Computed values

1. monoclinic ZnTlGaSe2Te2 (C2, #5): PBEsol (remark: without LO-TO splitting) ω_max(Γ) 236 1/cm
2. tetragonal Au2InSb (P4/mmm, #123): SevenNet-l3i5 (machine-learned potential) (remark: without LO-TO splitting) ω_max(Γ) 118 1/cm
3. cubic La6C2InSb (Fm-3m, #225): HSE06 (remark: without LO-TO splitting) ω_max(Γ) 385 1/cm
4. trigonal IrRu4Ag (P3m1, #156): PBEsol (remark: without LO-TO splitting) ω_max(Γ) 274 1/cm